Computed values

With LAK on r2SCAN geometries, we obtain for heavily germanium-doped AlN (P63mc, 6.25% of the aluminum replaced, 3.0×10²¹ dopant atoms/cm³) (periodically repeated neutral dopants, lattice constants fixed at the undoped r2SCAN values, no SOC) (remark: not checked against measurements; its carriers are neither clearly free nor bound) a mean energy of the majority-spin Ge p level in the conduction band (above the valence band edge) of 6.28 eV, a bottom of the majority-spin Ge p level in the conduction band (above the valence band edge) of 5.74 eV, a top of the majority-spin Ge p level in the conduction band (above the valence band edge) of 6.79 eV, a filling of the majority-spin Ge p level in the conduction band of 0.0 % and a share on Ge of the majority-spin Ge p level in the conduction band of 30 %.